Computed values

Mg2PuN3 [Pnma] by r2SCAN meta-GGA -> ΔE to next VB (same spin) 0.04 eV
Se4 Sn1 Sr2 [P21/m] by HSE06 hybrid DFT -> theoretical band gap Eg 2.19 eV